DFT results

## BiCu2Sr2Sb (C2/m)
PET-OMat-S (machine-learned potential) results
polycrystalline shear modulus in the Voigt-Reuss-Hill approximation: 29.02 GPa
modulus of elasticity (Hill average): 71.36 GPa
maximum zone-centre vibrational frequency of the computational cell: 171.6 cm⁻¹
E_mix (ref. SrCuBi and SrCuSb, both P63/mmc): 2.631 meV/atom
polycrystalline Poisson's ratio ν (Hill average): 0.229
longitudinal acoustic velocity (polycrystalline average): 3.588 km s⁻¹

## Mg3FeAl9Si5 (P31m)
r2SCAN meta-GGA results
lattice constant a: 6.587 Å
c-axis length: 7.840 Å

## HfZrGe2 (R-3m), neutral Zr-on-Hf antisite, 28-atom cell, from the pure elements
HSE06 hybrid DFT results
remark: doubtful: it includes the strain energy of another functional's geometry
formation enthalpy: -0.36 eV

## Mg3Ni2Sr (P6/mmm)
r2SCAN-L results
calculated energy band gap: 0.00 eV